At the rev-vdW-DF2//r2SCAN+rVV10 level, the reaction O-SiH2(NEt2)* + OH → O-SiH(NEt2)(OH)* + H (ligand's substitution by a radical; following O-H* + SiH2(NEt2)2 → O-SiH2(NEt2)* + HNEt2; the grafted Si is bonded to one O of the surface) on SiO2(101) surface (α-cristobalite) bearing 4.9 OH/nm² as single silanols (surface cell area 1.63 nm²) (remark: not checked against measurements) shows a reaction energy (from the separated reactants to the separated products) of -1.78 eV and a reaction energy (from the separated reactants to the adsorbed products, before desorption) of -1.72 eV.
According to DFT (PBEsol), the band of the antisymmetric Si-C stretch of C bonded to four Si (mixed with the bend of SiH bonded to C and two Si; skeletal bend at C bonded to four Si; one mode per cell) at the reacting site after the step SiH2Cl2(g) → SiHCl2* + H* (at the two atoms of one dimer (bare Si and bare C)) on clean 2×1-reconstructed Si(001) surface (2.4 nm² supercell) (remark: the product may have lower forms; less sure, as it couples to atoms that were held) has a harmonic wavenumber of 618 cm-1.
At the LC-ωPBE-D3(BJ)/SMD//B3LYP-D4 level, the aqueous cleavage of the Si-O bond of Si(OH)3-OAs(OH)2 (a cluster model of arsenic-doped oxide) by OH⁻ with N(CH3)4⁺ (3 further explicit waters, etchant at 1 mol/L, its parts already together, an alternative to the lowest path found, associative path) (remark: this method missed its lab check) shows a Gibbs energy barrier at 25 °C (largest rise from the reactants or any minimum reached first) of 55.6 kJ/mol.
At the PW6B95-D3(BJ)//ωB97X-D3(BJ) level, the gas-phase protolysis Co(tmeda)Cl2 + H2O2 → Co(tmeda)(OOH)Cl + HCl (tmeda: tetramethylethylenediamine) (remark: the same calculation in ωB97M-V missed its lab check on transition metals' reaction enthalpies) shows a reaction enthalpy at 298 K of 69.9 kJ/mol.
According to binary-encounter-Bethe (BEB) theory on G0W0 levels//ωB97X-D3(BJ), gaseous C2F5COF (name: pentafluoropropionyl fluoride) (remark: not checked against measurements) has a total electron-impact ionization cross section at 15 eV of 0.0921 Å², a total electron-impact ionization cross section at 20 eV of 1.21 Å², a total electron-impact ionization cross section at 30 eV of 4.79 Å², a total electron-impact ionization cross section at 50 eV of 9.18 Å², a total electron-impact ionization cross section at 70 eV of 11.2 Å² and a total electron-impact ionization cross section at 100 eV of 12.2 Å².
According to PBEsol on HSE06 geometries, C on B's site next to C on B's site in BN (space group F-43m) (charge -1, spin 1/2, about C1 symmetry) (remark: this charge is never the stable one) has a net spin on all the B atoms of 0.16 electrons, a net spin on all the C atoms of 0.46 electrons and a net spin on all the N atoms of 0.38 electrons.
At the one-shot HSE06 on r2SCAN+rVV10 orbitals and geometries level, a free-standing (111) film of 5 cation layers cut from rhombohedral (R3) HfO2 (indexed on a 5.1 × 5.1 × 5.1 Å cell, with 2 × (O replaced by NH) on each face per 44 Å² cell, faces named by its polarization as cut) (remark: not checked against measurements) shows an energy of the crystal that it was cut from relative to the bulk monoclinic (P21/c) phase of 211.0 meV per cation.
According to optB88-vdW//rev-vdW-DF2, the surface step CHCHC* → CHC* + CH* on Al-terminated ZrAl3(110) with the D0₂₃ structure (remark: the same calculation in rev-vdW-DF2 missed its lab check) has an activation barrier from the adsorbed reactant of 1.32 eV.
At the hybrid DFT (HSE06) level, the Ga vacancy complexed with S substituting for O in β-Ga2O3 (space group C2/m) (charge 0, spin 1/2, on the Ga site with 4 O at a mean 1.84 Å and the O site with 3 Ga at a mean 1.87 Å, about C1 symmetry, nucleus: O with 3 Ga at 1.83 to 1.99 Å, 3.14 Å from the atom with the most spin) (remark: a lower, rearranged state exists) shows an isotropic ¹⁷O hyperfine coupling a of -4.82 MHz, an axial ¹⁷O hyperfine coupling b (A∥ = a + 2b) of -3.80 MHz, a quadrupole coupling eQVzz/h of ¹⁷O of 5.22 MHz, a field-gradient asymmetry η of 0.44, a net spin on the atom (in its Voronoi cell) of 0.022 electrons and a net s spin on the atom (in its PAW sphere) of 0.001 electrons.
At the r2SCAN on r2SCAN+rVV10 geometries level, an O atom (bonded to Ru; accepting an H bond from N; one of 2 alike) of intact adsorbed RuO4 on NH-terminated TiN(111) (1 ML of NH on the sites of the next N layer) (1.08 nm⁻² coverage) (remark: an idealized termination; a bond of the surface opens) shows a Bader charge of O (ground state) of -0.75 e, a Bader charge of O (with the core hole, counting its charge) of -0.59 e, an adsorbate's gain of Bader electrons with the core hole (which overstates the charge transfer) of 0.95 and a range of the initial-state O 1s shifts over the like atoms (highest less lowest) of 0.14 eV.
According to RPBE//r2SCAN+rVV10, the reaction H2O(g) → O(surface) + H2(g) on O adsorbed at 1.6 per nm² on Cl-terminated Ge(111) (one Cl on each top Ge) (surface unit cell of 1.25 nm²) (remark: r2SCAN+rVV10 missed its lab check on metals; a rebuilt layer, which a real surface needn't reach) has a mean reaction energy (from zero up to this coverage) of 1.07 eV.
At the DFT (r2SCAN) level, a Ga atom (with a share of the trapped electrons; neighbours O at 1.85, 1.89 and 1.94 Å; nearest metal Ga at 2.42 Å; 1.59 Å from the defect) at an O vacancy holding one H (charge -1; as H on metal; the missing O was bonded to 2 Ga and 1 Zn; nearest metals Ga at 1.6 Å, Ga at 1.6 Å, Zn at 2.3 Å, Ga at 2.9 Å and Ga at 3.1 Å) in amorphous Ga-Zn-O with Ga:Zn = 5:1 (remark: such values missed their lab check; a learned potential made the glass; metals trap two of the electrons) shows a quadrupole coupling C_Q of ⁷¹Ga of 21.0 MHz and a field-gradient asymmetry η of 0.76.
At the DFT (r2SCAN) level, a H interstitial complexed with In substituting for Zn in zinc-blende ZnSe (charge 0, C3v symmetry, atom: the defect's H, with 1 In as neighbours) shows an on-site force constant (stiffest axis, with all other atoms held) of 8.47 eV/Å², an on-site force constant (middle axis, with all other atoms held) of 1.73 eV/Å², an on-site force constant (softest axis, with all other atoms held) of 1.73 eV/Å² and a harmonic zero-point energy with H less that with D of 52 meV.
At the PBEsol ΔSCF on HSE06 geometries level, a Zn atom (bonded to 4 O at 1.91 to 2.05 Å; 1.7 Å from the defect's centre; 5.2 Å into the amorphous In3GaZn2O8 from the interface) at an O vacancy (charge +2; 5.2 Å into the amorphous In3GaZn2O8 from the interface) in a stack of non-crystalline Al2O3 layer over a non-crystalline In3GaZn2O8 underlayer (remark: atoms' shifts narrowly missed their lab check; one small model of the interface; includes a wider rearrangement of the stack) shows a core-level Zn 2p binding-energy shift (relative to the same atom without the defect) of 0.51 eV, an initial-state part of the Zn 2p shift (relative to the same atom without the defect) of 0.55 eV and a final-state (screening) part of the Zn 2p shift (relative to the same atom without the defect) of -0.04 eV.
According to PBEsol + Kubo-Greenwood, randomly distributed substitutional Mn on Ru sites in Ru (space group P63/mmc) (c = 3.1/100 per lattice site, FM starting guess, static ions, averaged over current directions) (remark: the extrapolation to zero broadening is over 20% unsure; may be somewhat high, as the method gives the perfect crystal a resistivity too; functionals differ widely on it) has a residual resistivity of one spin channel alone (spin parallel to the starting moments) of 1.4 μΩ cm and a residual resistivity of one spin channel alone (spin antiparallel to the starting moments) of 2.4 μΩ cm.
At the LAK on r2SCAN geometries level, an O atom (bonded to 2 In and 2 Zn; 3.33 Å from the defect) at interstitial H (charge +1; as a hydroxyl; nearest metals In at 2.6 Å, In at 2.6 Å, In at 2.6 Å, In at 2.8 Å and Zn at 2.8 Å) in amorphous In-Zn oxide (In:Zn = 5:1) (remark: such values missed their lab check; a learned potential made the glass; includes a lasting rearrangement of the glass) shows a quadrupole coupling C_Q of ¹⁷O of 2.31 MHz.